- SnN3 (tin nitride) [R-3m]: RPBE (remark: doubtful) density of states within about 0.2 eV of the Fermi level 0.146 states/eV per atom
- Ta2VN3 [P-6m2]: DFT (PBEsol) density of states within about 0.2 eV of the Fermi level 0.078 states/eV per atom, shear modulus (Hill average) 254.2 GPa, Young's modulus (Hill average) 615.1 GPa, elastic constant C11 655.9 GPa, elastic constant C12 201.7 GPa, elastic constant C13 151.1 GPa